YBiO3 in P-3m1, 2 + 2 superlattice by HSE -> volume 14 Å³ per atom